Calculated properties

GGA-PBEsol gives SnIn<sub>2</sub>ZnSr (I4mm, no. 107) an enthalpy of formation of -0.3 eV atom⁻¹.
In the lab, Mg2SiO4 (Fd-3m) shows a formation enthalpy of -3.17 eV/atom (spinel, 298 K). SCAN gives Mg2SiO4 (Fd-3m) an enthalpy of formation of -3.1 eV atom⁻¹.
BEEF-vdW predicts that Rh<sub>5</sub>IrW<sub>2</sub> (Amm2, no. 38) has an enthalpy of formation of -0.3 eV atom⁻¹.
GGA-PBEsol gives Hg<sub>2</sub>ZnO<sub>3</sub> (Cc, no. 9) an enthalpy of formation of -0.6 eV atom⁻¹.